First-principles data

Q: What does r2SCAN meta-GGA give for HfNbC₂ (space group P4/mmm, tetragonal) ((1+1) SL) (remark: doubtful)?
A: The density of states within about 0.4 eV of the Fermi level is 0.277 states/eV per atom.

Task: estimate the DFT (PBE) result for NaCl-type lanthanum monosulphide.
Answer: density of states within about 0.4 eV of the Fermi level 0.550 states/eV per atom

Q: What does DFT (PBEsol) give for B2 YZn (remark: doubtful: the average over energy may be far from the value at the Fermi level itself, and can even change the other way)?
A: The density of states within about 0.4 eV of the Fermi level is 0.914 states/eV per atom.

Q: What does rSCAN give for antiperovskite La₃InN?
A: The density of states within about 0.4 eV of the Fermi level is 0.485 states/eV per atom.

Q: What does DFT-LDA give for CsCl-type ZrRu?
A: The density of states within about 0.4 eV of the Fermi level is 0.380 states/eV per atom.

Q: What does DFT-LDA give for NiBiSe (space group P2₁3, cubic) (at the lattice parameters of PtBiSe)?
A: The density of states within about 0.4 eV of the Fermi level is 0.549 states/eV per atom.

Task: estimate the DFT-LDA result for HfTiN2 (space group P4/mmm).
Answer: density of states within about 0.4 eV of the Fermi level 0.385 states/eV per atom and energy of mixing from TiN and HfN in the Fm-3m structure 39.42 meV/atom

Q: What does DFT (PBEsol) give for Sc₆InSnC₂ (space group Fm3̄m, cubic)?
A: The density of states within about 0.4 eV of the Fermi level is 0.355 states/eV per atom, the shear modulus (Hill average) is 88.37 GPa, the Young's modulus (Hill average) is 208.1 GPa, the highest zone-centre vibration of the computed cell is 533.9 cm⁻¹, the energy of mixing from Sc3InC and Sc3SnC in the Pm-3m structure is -11.66 meV/atom and the Poisson's ratio (Hill average) is 0.177.

Q: What does DFT (PBEsol) give for SrCa₃ (space group Pm3̄m, cubic) (remark: doubtful: the average over energy may be far from the value at the Fermi level itself, and can even change the other way)?
A: The density of states within about 0.4 eV of the Fermi level is 1.210 states/eV per atom.

Q: What does DFT (PBE) give for erlichmanite (osmium(IV) sulfide) (remark: doubtful)?
A: The density of states within about 0.4 eV of the Fermi level is 0.061 states/eV per atom.

Q: What does r2SCAN meta-GGA give for TiVRu₂ (space group Fm3̄m, cubic) (remark: doubtful)?
A: The density of states within about 0.4 eV of the Fermi level is 0.850 states/eV per atom.

Task: estimate the DFT (PBEsol) result for Sc₄SeS₃ (space group Pm3̄m, cubic).
Answer: density of states within about 0.4 eV of the Fermi level 0.511 states/eV per atom, highest zone-centre vibration of the computed cell 309.2 cm⁻¹ and energy of mixing from ScS and ScSe in the Fm-3m structure 22.53 meV/atom